Simulation summary

[GGA-PBEsol] Mg-doped polar orthorhombic Hf0.5Zr0.5O2 (Pca2₁) with Mg on 6.25% of cation sites and charge-compensating vacancies on 3.12% of O sites, in-plane lattice fixed to the polar phase's (111) plane at -2% biaxial strain, most stable orientation of this phase, one Hf15Zr15Mg2O62 special quasirandom structure (remark: not checked against measurements): short lattice constant of the pseudocubic cell = 5.016 angstrom, median of the three pseudocubic lattice parameters = 5.033 angstrom, length of the longest pseudocubic cell edge = 5.182 angstrom
[PBEsol ΔSCF on r²SCAN+rVV10 geometries] Cl:Si0.5Ge0.5(100)-(2×1) with both atoms of every dimer singly Cl-terminated, C atom (in C2H6Ga; bonded to 3 H and Ga; one of 2 alike) of reacted GaMe3 (split into C2H6ClGa (with Cl from the slab, on Cl) and CH3 (on Ge)), adsorbed at a surface density of 0.82 × 10¹⁴ per cm² (remark: its lab check passed, but had no case like this; one random arrangement of the alloy; other products may be lower): BE(C 1s) relative to E_vac of the surface prior to adsorption (single-line experimental calibration) = 289.13 eV
[DD-r²SCAN + one-dimensional multiphonon theory with HSE06 coupling] zinc-blende GaAs, vacancy–Be complex (VGa–BeGa), N↑ − N↓ equivalent to 0 μB at q = 0 and 1 μB at q = -1, higher-lying local minimum at q = -1 (remark: the same atoms are lower as another defect; the spin is unsure; may be a broken-symmetry spin state; from an extrapolated curve; near or past the s-wave limit, so it only shows fast capture; such values missed their lab check badly, and real capture can be far faster): hole trapping cross-section at room temperature, direct multiphonon mechanism, trap charge -1 before capture = 5.8e-14 cm²
[RPBE//rev-vdW-DF2] HCHO* → HCO* + H* on EtCp-precovered Rh(111) (1.9 EtCp/nm²), surface cell area 1.57 nm² (remark: the clean surface's cell may differ in width): difference in gas-referenced transition-state energy between the covered and clean surfaces (covered − clean) = 0.28 eV
[LAK on r²SCAN geometries] amorphous oxide of Ga and Zn in the atomic ratio 2:1, O atom (bonded to 3 Ga; 2.37 Å from the defect) at interstitial H (charge -1; as a hydroxyl; nearest metals Zn at 2.2 Å, Zn at 2.5 Å, Ga at 2.5 Å, Ga at 2.7 Å and Ga at 2.7 Å) (remark: such values missed their lab check; a learned potential made the glass; the structure isn't a minimum in HSE06; metals trap two of the electrons; includes a lasting rearrangement of the glass): oxygen-17 quadrupolar coupling C_Q = 4.91 MHz
[HSE06 + transition-state theory with a kT/h prefactor] a Si dangling bond (backed by two O and one Si) near the interface of SiO2 on Si(110), 1.4 Å into the amorphous SiO2 from interface 1, total charge 0, reaction: Si-Cl + H2O → Si-OH + HCl (remark: one path at one site in one model; a higher saddle may be missing; not checked against measurements): log10(k_forward [s⁻¹]), ZPE included, at 125 °C = -1.0, log10(k_forward [s⁻¹]), ZPE included, at 400 °C = 4.9, log10 of the reverse-reaction rate per second with zero-point vibrational energy correction, 125 °C = -2.3, log10 of the reverse-reaction rate per second with zero-point vibrational energy correction, 400 °C = 4.1
[PBE0-D3(BJ)//ωB97X-D3(BJ) (ωB97X-V for some structures)] reactant complex of the gas-phase oxidative addition Ru(cymene) + HBr → RuH(cymene)Br, triplet; cymene: p-cymene (remark: not checked against measurements): H_rel (298 K, separated reactants as zero) = -62.3 kJ mol⁻¹
[r²SCAN+rVV10] otherwise H-passivated Si(001)-2×1 surface with rebonded SB steps, reaction C2H4(g) → C2H4* (addition to dangling bonds; one C atom bonds to each site) at the two atoms of the upper terrace's last dimer (bare Si and bare Si), 4.73 nm² surface cell: zero-point energy correction to the activation energy from the adsorbed state = -0.01 eV, ZPE correction to the apparent activation barrier, measured from the separated reactants = 0.05 eV, ZPE contribution to the adsorption energy of the precursor state before reaction = 0.06 eV, ZPE(product) − ZPE(separated reactants) = 0.10 eV
[transition-state theory with Eckart tunneling on r²SCAN-D4//ωB97X-D3(BJ)] gas-phase ligand exchange Rh(hfac)(CO)2 + Si2H6 → RhH(CO)2 + CF3C(O)CHC(CF3)OSiH2SiH3, hfac: hexafluoroacetylacetonate (remark: not checked against measurements): log₁₀[k_∞(100 °C)/(cm³ molec⁻¹ s⁻¹)] = -31.3, log₁₀[k_∞(200 °C)/(cm³ molec⁻¹ s⁻¹)] = -27.8, log₁₀[k_∞(300 °C)/(cm³ molec⁻¹ s⁻¹)] = -25.5, log₁₀[k_∞(400 °C)/(cm³ molec⁻¹ s⁻¹)] = -23.9
[r²SCAN-D4//ωB97X-D3(BJ)] gas-phase dissociative electron attachment e⁻ + TeCl(OSiMe3) → Te(OSiMe3) + Cl⁻ (remark: not checked against measurements): thermodynamic threshold (T = 0 K) = -0.84 eV
[GGA-PBEsol] diffusion of the interstitial F in bulk RuAl (remark: the same calculation in r2SCAN missed its lab check): migration energy = 0.12 eV
[r²SCAN] In-Ga-Zn oxide (amorphous, 3:2:1 metal atomic ratio), O atom (neighbours Zn at 1.89 Å (which has 4 O), In at 2.02 Å (4 O), In at 2.11 Å (5 O); 3.56 Å from the defect) at an O vacancy holding one H (charge +1; as H on metal; the missing O was bonded to 1 In, 2 Ga and 1 Zn; nearest metals Ga at 1.8 Å, In at 2.0 Å, Ga at 2.6 Å, Zn at 3.1 Å and Ga at 3.2 Å) (remark: such values missed their lab check; a learned potential made the glass): oxygen-17 quadrupolar coupling C_Q = 4.31 MHz, quadrupole asymmetry parameter η = 0.68
[r²SCAN + harmonic transition-state theory] SiO2 on strained Si0.75Ge0.25(110), lattice-matched in-plane to Si, Si dangling bond (backed by three Si, a centre of the Pb family) near the interface, 0.7 Å into the Si0.75Ge0.25 from interface 2, total charge 0, reaction: Si-H → H in one of that atom's back bonds (remark: one path at one site in one model; only H's modes are counted, with one too many at the saddle; no tunnelling; the same calculation in HSE06 missed its lab check): factor by which the forward reaction is faster with hydrogen than with deuterium at 125 °C = 1.2, factor by which the forward reaction is faster with hydrogen than with deuterium at 400 °C = 1.1
[ωB97M-V//ωB97X-D3(BJ)] the gas-phase dissociation NbCl5(OMe2)⁺ → NbCl5 + Me2O⁺ (remark: not checked against measurements): ΔE of dissociation at 0 K = 0.97 eV
[r²SCAN] antipolar orthorhombic (Pbca) Hf0.5Zr0.5O2 with Ag on 6.25% of the cation sites and compensating vacancies on 4.69% of the O sites, stress-free, one quasi-random Hf15Zr15Ag2O61 cell (remark: not checked against measurements): short lattice constant of the pseudocubic cell = 5.018 angstrom, median of the three pseudocubic lattice parameters = 5.127 angstrom, length of the longest pseudocubic cell edge = 5.249 angstrom
[optB88-vdW//rev-vdW-DF2] layer of C adatoms on the Al-terminated (10-11) surface of Ni2Al3, surface cell area 1.21 nm² (remark: not checked against measurements; the surface itself rearranges): adlayer formation energy per adsorbate at 9.9/nm², with gaseous CH4 and H2 as reference states = 1.82 eV, adlayer formation energy per adsorbate at 12.4/nm², with gaseous CH4 and H2 as reference states = 2.10 eV
[GGA-PBEsol] polar orthorhombic (Pca21) HfO2 with La on 12.5% of the cation sites and compensating vacancies on 3.12% of the O sites, (001) film at -2% biaxial strain, one quasi-random Hf28La4O62 cell, lowest unconstrained path found for polarization reversal in 32 formula units (remark: not checked against measurements; the polar phase is strongly distorted): energy barrier for polarization reversal = 76.5 meV per formula unit
[ωB97M-V/C-PCM//B3LYP-D4] solution-phase reaction Zr(OH)3(OZr(OH)3) + CH3COOH = Zr(OH)3(OC(O)(CH3)) + Zr(OH)4 (as written, in water), undissociated solutes at 1 mol L⁻¹ in pure water, no explicit solvent molecules (remark: checked against only a few measurements): Gibbs free energy change for the reaction at 25 °C = 13.1 kJ mol⁻¹
[r²SCAN] substitutional molybdenum impurity at the Σ5 (310)[001] symmetric tilt grain boundary in face-centered cubic copper, GB coverage: 1 Mo/(0.20 nm²), loading: tension along the GB normal, T: 0 K, lateral lattice: fixed, bicrystal: 40 sites, min. width: 3.6 Å, GB spacing: 12 Å: mean lateral stress at the highest normal stress, tension positive = 13.6 GPa, shear component of the traction on the boundary plane at the maximum normal stress = 0.0 GPa
[HSE06 on r²SCAN geometries] In-Ga-Zn oxide (amorphous, 1:1:2 metal atomic ratio), Zn atom (bonded to 4 O; 3.99 Å from the defect) (the lower in coupling of 2 such) at interstitial H (charge -1; as H on metal; nearest metals Ga at 1.6 Å, In at 2.2 Å, Zn at 2.6 Å, Zn at 2.7 Å and Ga at 3.6 Å) (remark: such values missed their lab check; a learned potential made the glass; usually not the lowest form at this charge; includes a lasting rearrangement of the glass): C_Q(⁶⁷Zn) = -20.6 MHz
[r²SCAN+rVV10] CF2 adsorbed on α-quartz SiO2(0001) with 9.7 F per nm², coverage 0.70 per nm², intact (remark: at best metastable, as a reacted form is lower in r2SCAN+rVV10): total Bader charge summed over the adsorbate atoms, net of nuclear charge = 0.03 e, adsorbate-induced shift of the vacuum level = -0.19 eV
[ωB97M-V/SMD//B3LYP-D4] cleavage of the Si–Si bond in the Si cluster model SiH(SiH3)2-SiH3 by aqueous HF2⁻, no additional explicit H2O molecules, 1 mol/L etchant, direct route without an adduct (remark: this method missed its lab check; with so few waters the separated reactants lie too high, so the etchant seems too reactive): Gibbs free energy of the reactant complex relative to the separated reactants at 25 °C = 23.1 kJ mol⁻¹, Gibbs energy at 25 °C of transition state 1 (Si–F formation with Si–Si scission) with respect to the infinitely separated reactants = 83.5 kJ mol⁻¹, ΔG(INT) relative to isolated reactants (bond cleaved, new group on central atom, T = 25 °C) = 78.0 kJ mol⁻¹, G(TS2) − G(separated reactants) for H transfer at 25 °C = 78.2 kJ mol⁻¹, relative Gibbs energy of the post-reaction complex (25 °C, separated reactants as zero) = -67.7 kJ mol⁻¹
[DLPNO-CCSD(T)/CBS//B3LYP-D4 plus ωB97M-V/SMD solvation] oxidation of the Ga–P bond in the GaP cluster model Ga(OH)2(H2O)-PH2 by H2O2 in aqueous solution, stepwise oxidation, etchant concentration 1 mol/L, no extra explicit H2O (remark: this method missed its lab check; includes the metal's uptake of water; the metal may hold too few waters): Gibbs free energy of the reactant complex relative to the separated reactants at 25 °C = 10.1 kJ mol⁻¹, Gibbs energy of the first transition state relative to the separated reactants (Ga-O forms, Ga-O breaks and H transfer, 25 °C) = 73.3 kJ/mol, ΔG for forming the first intermediate, with the bond unbroken and a new non-water ligand on the metal, from the separate reactants at 25 °C = 12.1 kJ mol⁻¹, free energy of the second transition state (3 hydrogen transfers) with respect to the isolated reactants at 25 °C = 95.1 kJ mol⁻¹, Gibbs free energy change at 25 °C from the separated reactants to the second intermediate, with the bond intact and a new non-water ligand on the metal center = 25.1 kJ mol⁻¹, Gibbs free energy of TS3 relative to separated reactants, P-O formation with Ga-P and O-O cleavage and H transfer, at 25 °C = 83.6 kJ mol⁻¹
[r²SCAN ΔSCF on r²SCAN+rVV10 geometries] bare (0001)-oriented ruthenium surface, N atom (bonded to 2 C and Ta) of intact adsorbed Ta(NtBu)(NEt2)3, adsorbed at a surface density of 0.63 × 10¹⁴ per cm² (remark: its lab check passed, but had no case like this): N 1s binding energy (referenced to the Fermi level, calibrated to one measured line) = 397.70 eV
[r²SCAN+rVV10] amorphous Al2O3 with 7.2×10¹⁴ F atoms/cm², ligand transfer F* + HBr → Br* + HF, which hands Br to a top Al atom (originally bonded to 2 O and 2 F), 1.11 nm² surface cell (remark: one patch of a glass that a learned potential made; the surface is metastable, as it has a lower form): interatomic Br-Al distance in the activated complex (bond made by the reaction) = 2.65 angstrom, interatomic H-F distance in the activated complex (bond made by the reaction) = 1.22 angstrom, r(H-Br) at the TS, bond broken = 1.64 angstrom, r(F-Al) at the TS, bond broken = 1.78 angstrom, lower bound on the barrier's imaginary frequency along the reaction coordinate at the transition state = 283 cm-1
[r²SCAN ΔSCF on r²SCAN+rVV10 geometries] β-Si3N4(0001) with 6.0 NH2 and 6.0 NH per nm², C atom (in C5H5Ni; bonded to H, 2 C and Ni; one of 2 alike) of the adsorbed product of the step N-H* + NiCp2 → N-Ni(C5H5)* + CpH, coverage 0.67 per nm² (remark: not checked against measurements; the product may have lower forms): ΔBE(C 1s) vs. gas-phase CH4 (reference C bonded to 4 H) = -3.41 eV, C 1s binding-energy shift excluding final-state relaxation, relative to C coordinated to 4 H in gaseous CH4 = -0.71 eV, core-hole screening part of the C 1s CLS relative to C coordinated to 4 H in an isolated CH4 molecule = -2.70 eV
[r²SCAN] monoclinic ZrO2, F–Nb complex (F_i–Nb_Zr), net charge 0 e: Bader charge on a single O atom at 3.3 Å from the defect centre = -1.28 e, Bader charge on a single O atom at 3.5 Å from the defect centre = -1.31 e, Bader charge on a single O atom at 3.6 Å from the defect centre = -1.28 e, Bader charge on a single Zr atom at 3.9 Å from the defect centre = 2.67 e, Bader charge on a single O atom at 3.9 Å from the defect centre = -1.24 e, Bader charge on a single O atom at 4.4 Å from the defect centre = -1.27 e
[LAK on r²SCAN geometries] InGaZnO4:W (R3m) at a doping concentration of 4.9×10²⁰ cm⁻³ (4% of Ga replaced), Ga and Zn separated into different layers, periodic neutral dopants, undoped r2SCAN lattice parameters, site sym. 3m, w/o SOC (remark: the same calculation in HSE06 missed its lab check; another form is close in energy, and other methods may prefer it): E_F relative to the VB edge = 2.756 eV, optical band gap widening = 0.778 eV, electron conductivity effective mass = 0.364 m_e, unscreened plasma frequency = 1.36 eV
[DD-PBE0 on HSE06 geometries] 4H-SiC, Ta in an interstitial position (Ta_i), 4H polytype, charge +2, spin 1/2, about Cs symmetry, nucleus: Ta with 6 C at 2.03 to 2.50 Å and 5 Si at 2.26 to 2.51 Å, part of the defect and with the most spin: ∫(ρ↑ − ρ↓) dV over the atom's Voronoi cell = 0.366 electrons
[r²SCAN ΔSCF on r²SCAN+rVV10 geometries] hydroxylated m-HfO2(-111) with 2.3 terminal OH, 2.3 bridging OH and 2.3 H2O per nm², N atom (bonded to 2 H and C, and to Hf of the surface; donating an H bond to O) of intact adsorbed aniline, adsorbed at a surface density of 0.76 × 10¹⁴ per cm² (remark: its lab check passed, but had no case like this): BE(N 1s) relative to E_vac of the surface prior to adsorption (single-line experimental calibration) = 405.00 eV
[r²SCAN] (10-11) rhombohedral Bi surface in R-3m, rhombohedral, A7 structure, 18.7 Å slab, stepped termination in a 9.06 × 9.80 Å surface cell at 62°, on one of the two slab faces, Bi atom 1.49 Å below the outermost atom (remark: may depend on the slab's thickness): Bader charge = -0.01 e, minimum Bi-Bi distance = 3.026 angstrom
[r²SCAN+rVV10] bare InP (110) substrate, surface P atom (bonded to 3 In, and to In of the adsorbate; 0.1 Å below the adsorbate-free surface's top heavy atom; one of 2 alike) beside the adsorbed product of the step InMe3 → InMe2* + Me*, adsorbed at a surface density of 0.68 × 10¹⁴ per cm² (remark: the product may have lower forms): min. P-In bond distance = 2.50 angstrom, maximum bond distance r_max(P–In) = 2.68 angstrom, phosphorus–indium bond distance to the adsorbate = 2.67 angstrom